Simulation summary

Si(nPr)Cl3 adsorbed on amorphous SiO2 with 4.1 OH per nm² (not dissociated, surface concentration 0.69E14 cm-2) was studied in HSE06-D3//r2SCAN+rVV10 (remark: the same calculation in r2SCAN+rVV10 missed its lab check; one small patch, and a learned potential made the glass; the surface is metastable, as it has a lower form), where its adsorption energy, defined as E(adsorbate/surface) − E(surface) − E(free adsorbate) equals -0.99 eV.
Within ωB97M-V//r2SCAN+rVV10, SiH3(NMe2) adsorbed on β-Si3N4(0001) with 6.0 OH and 6.0 NH per nm² (coverage 0.67 per nm², intact) (remark: not checked against measurements; the surface is metastable, as it has a lower form) is found to have an adsorption energy, defined as E(adsorbate/surface) − E(surface) − E(free adsorbate) of -0.67 eV.
Within rev-vdW-DF2//r2SCAN+rVV10, tricarbonyl(1,3-cyclohexadiene)ruthenium adsorbed on amorphous Al2O3 with 7.2 OH per nm² (coverage 0.90 per nm², intact) (remark: not checked against measurements; one small patch, and a learned potential made the glass; the surface is metastable, as it has a lower form) is found to have an adsorption energy, defined as E(adsorbate/surface) − E(surface) − E(free adsorbate) of -0.79 eV.
an HEtCp molecule adsorbed on the (0001) surface of ruthenium (EtCpH: 1-ethylcyclopentadiene) was studied in rev-vdW-DF2 (remark: this method missed its lab check), where its energy of adsorption (negative = exothermic) equals -2.46 eV and its formation energy relative to CH4(g) and H2(g) equals 4.65 eV.
Within RPBE//rev-vdW-DF2, Mo((CH3)3CN)2(N(CH3)2)2 adsorbed on Mo(110) precovered with 9.1 H per nm² (supercell area of 1.75 nm²) (remark: the same calculation in rev-vdW-DF2 missed its lab check on clean surfaces) is found to have an energy of adsorption (negative = exothermic) of 0.19 eV and a change in adsorbate binding energy from the clean surface (positive = weakened, negative = strengthened) of 0.62 eV.
Within ωB97M-V//r2SCAN+rVV10, atomic H adsorbed on Si(111), with one H on each top Si atom (coverage of 0.87 nm⁻²) (remark: not checked against measurements; at best metastable, as a reacted form is lower in r2SCAN+rVV10; a bond of the surface opens) is found to have an adsorption energy, defined as E(adsorbate/surface) − E(surface) − E(free adsorbate) of -0.73 eV and an adsorption energy using one-half the total energy of free H2 as the zero of 1.62 eV.
AlMe3 adsorbed on hydroxylated wurtzite ZnO(10-10), with 3.0 terminal OH, 3.0 bridging OH and 3.0 H2O per nm² (not dissociated, surface concentration 0.75E14 cm-2) was studied in r2SCAN+rVV10 (remark: not checked against measurements; counts from the monomer, though the vapour can be largely dimers; a bond of the surface opens), where its adsorption energy, defined as E(adsorbate/surface) − E(surface) − E(free adsorbate) equals -1.63 eV.
trisilylamine adsorbed on bare monoclinic HfO2(-111) (not dissociated, surface concentration 0.76E14 cm-2) was studied in rev-vdW-DF2//r2SCAN+rVV10 (remark: not checked against measurements; at best metastable, as a reacted form is lower in r2SCAN+rVV10), where its adsorption energy, defined as E(adsorbate/surface) − E(surface) − E(free adsorbate) equals -1.43 eV.
Within rev-vdW-DF2//r2SCAN+rVV10, acetic acid adsorbed on hydroxylated β-Ga2O3(010), with 5.8 terminal OH and 5.8 bridging OH per nm² (coverage 0.73 per nm², intact) (remark: not checked against measurements) is found to have an adsorption energy, defined as E(adsorbate/surface) − E(surface) − E(free adsorbate) of -1.25 eV.
Within optB88-vdW//rev-vdW-DF2, CuCl on chlorine-covered, Al-terminated θ-CuAl2(001) (Cl coverage 8.2 nm⁻²) (supercell area of 1.46 nm²) (remark: the same calculation in rev-vdW-DF2 missed its lab check on clean surfaces; the surface itself rearranges; an adsorbed state may be short-lived; it may split as it lands) is found to have an energy of adsorption (negative = exothermic) of -1.74 eV and a change in adsorbate binding energy from the clean surface (positive = weakened, negative = strengthened) of 1.60 eV.
Within rev-vdW-DF2//r2SCAN+rVV10, SiMe3(NMe2) adsorbed on bare AlN(10-10) (not dissociated, surface concentration 1.08E14 cm-2) (remark: not checked against measurements; at best metastable, as a reacted form is lower in r2SCAN+rVV10) is found to have an adsorption energy, defined as E(adsorbate/surface) − E(surface) − E(free adsorbate) of -1.73 eV.
WF5 adspecies on the Si termination of tetragonal WSi2(112) was studied in rev-vdW-DF2 (remark: this method missed its lab check; some starts fell apart, so it may be short-lived), where its energy of adsorption (negative = exothermic) equals -2.44 eV and its formation energy w.r.t. W(s) + HF(g) + H2(g) equals -3.24 eV.
SiH4 adsorbed on chlorinated rutile TiO2(110), with 2.6 terminal Cl and 2.6 bridging Cl per nm² (coverage 0.87 per nm², intact) was studied in rev-vdW-DF2//r2SCAN+rVV10 (remark: not checked against measurements; depends on the slab's thickness; at best metastable, as a reacted form is lower in r2SCAN+rVV10), where its adsorption energy, defined as E(adsorbate/surface) − E(surface) − E(free adsorbate) equals -0.48 eV.
the CO2/Rh(111) adsorption system was studied in rev-vdW-DF2 (remark: this method missed its lab check), where its energy of adsorption (negative = exothermic) equals -0.17 eV and its ΔE_f (vs. H2O(g), CH4(g), H2(g)) equals 1.81 eV.
XeF2 adsorbed on Ge(100)-(2×1), with one Cl on each dimer atom (coverage 0.78 per nm², intact) was studied in RPBE-D3//r2SCAN+rVV10 (remark: not checked against measurements; at best metastable, as a reacted form is lower in r2SCAN+rVV10), where its adsorption energy, defined as E(adsorbate/surface) − E(surface) − E(free adsorbate) equals -0.25 eV.
AlMe2(OiPr) adsorbed on amorphous InGaZnO4 with 6.9 OH per nm² (not dissociated, surface concentration 0.86E14 cm-2) was studied in rev-vdW-DF2//r2SCAN+rVV10 (remark: not checked against measurements; one small patch, and a learned potential made the glass; counts from the monomer, though the vapour can be largely dimers; the surface is metastable, as it has a lower form; a bond of the surface opens), where its adsorption energy, defined as E(adsorbate/surface) − E(surface) − E(free adsorbate) equals -2.62 eV.
Within r2SCAN+rVV10, Ti(OMe)4 adsorbed on bare Ir(111) (not dissociated, surface concentration 0.98E14 cm-2) (remark: this method missed its lab check; counts from the monomer, though the vapour can be largely dimers) is found to have an adsorption energy, defined as E(adsorbate/surface) − E(surface) − E(free adsorbate) of -2.59 eV.
SiBr2Cl2/NbSi2(10-12) (Si-terminated) was studied in r2SCAN+rVV10//rev-vdW-DF2 (remark: the same calculation in rev-vdW-DF2 missed its lab check), where its energy of adsorption (negative = exothermic) equals -0.48 eV and its formation energy ΔE_f with respect to gaseous HCl, SiH4, HBr and H2 equals -3.69 eV.
Within HSE06-D3//r2SCAN+rVV10, pyridine adsorbed on bare In0.5Ga0.5As(110) (not dissociated, surface concentration 0.69E14 cm-2) (remark: the same calculation in r2SCAN+rVV10 missed its lab check; the alloy is an ordered stand-in) is found to have an adsorption energy, defined as E(adsorbate/surface) − E(surface) − E(free adsorbate) of -1.41 eV.
Within optB88-vdW//rev-vdW-DF2, chd adsorbed on Si-terminated TiSi(210) (axes b < c < a) (chd: 1,3-cyclohexadiene) (remark: the same calculation in rev-vdW-DF2 missed its lab check) is found to have an energy of adsorption (negative = exothermic) of -1.18 eV and a formation energy relative to CH4(g) and H2(g) of 5.32 eV.